{"compound": "Al2Sr3N4", "space_group": "Pnna", "method": "r²SCAN", "rms displacement along one axis at 298 K (Sr) [Å]": 0.090, "rms displacement along one axis at 298 K (Al) [Å]": 0.069, "rms displacement along one axis at 298 K (N) [Å]": 0.087}
{"compound": "Ag2MgGeS4", "space_group": "Pmn21", "method": "r²SCAN", "rms displacement along one axis at 298 K (Ag) [Å]": 0.176, "rms displacement along one axis at 298 K (Mg) [Å]": 0.130, "rms displacement along one axis at 298 K (Ge) [Å]": 0.105, "rms displacement along one axis at 298 K (S) [Å]": 0.123}
{"compound": "Co2HfSi2", "space_group": "I4/mmm", "method": "r²SCAN", "rms displacement along one axis at 298 K (Hf) [Å]": 0.065, "rms displacement along one axis at 298 K (Co) [Å]": 0.057, "rms displacement along one axis at 298 K (Si) [Å]": 0.060}
{"compound": "L10 manganese aluminum", "method": "r²SCAN", "rms displacement along one axis at 298 K (Mn) [Å]": 0.070, "rms displacement along one axis at 298 K (Al) [Å]": 0.072}
{"compound": "gadolinium sesquisulfide", "space_group": "Pnma", "method": "r²SCAN", "rms displacement along one axis at 298 K (Gd) [Å]": 0.083, "rms displacement along one axis at 298 K (S) [Å]": 0.086}
{"compound": "bismuth diselenide", "space_group": "C2/m", "method": "r²SCAN+rVV10", "rms displacement along one axis at 298 K (Bi) [Å]": 0.131, "rms displacement along one axis at 298 K (Se) [Å]": 0.127}
{"compound": "MgZnO2", "space_group": "I-42d", "method": "r²SCAN", "rms displacement along one axis at 298 K (Mg) [Å]": 0.081, "rms displacement along one axis at 298 K (Zn) [Å]": 0.084, "rms displacement along one axis at 298 K (O) [Å]": 0.082}
{"compound": "silica", "space_group": "I-43m", "method": "r²SCAN", "rms displacement along one axis at 298 K (Si) [Å]": 0.083, "rms displacement along one axis at 298 K (O) [Å]": 0.123}
{"compound": "HfFeSbO6", "space_group": "P4_2nm", "method": "r²SCAN+U", "rms displacement along one axis at 298 K (Fe) [Å]": 0.064, "rms displacement along one axis at 298 K (Hf) [Å]": 0.060, "rms displacement along one axis at 298 K (Sb) [Å]": 0.052, "rms displacement along one axis at 298 K (O) [Å]": 0.073}
{"compound": "Cd3HgO4", "space_group": "Pmn2_1", "method": "r²SCAN", "rms displacement along one axis at 298 K (Hg) [Å]": 0.147, "rms displacement along one axis at 298 K (Cd) [Å]": 0.125, "rms displacement along one axis at 298 K (O) [Å]": 0.124}
{"compound": "ZrBa4As4", "space_group": "P4_2/nmc", "method": "r²SCAN+rVV10", "rms displacement along one axis at 298 K (Ba) [Å]": 0.125, "rms displacement along one axis at 298 K (Zr) [Å]": 0.097, "rms displacement along one axis at 298 K (As) [Å]": 0.122}
{"compound": "gamma-dicalcium silicate", "method": "r²SCAN", "rms displacement along one axis at 298 K (Ca) [Å]": 0.081, "rms displacement along one axis at 298 K (Si) [Å]": 0.067, "rms displacement along one axis at 298 K (O) [Å]": 0.083}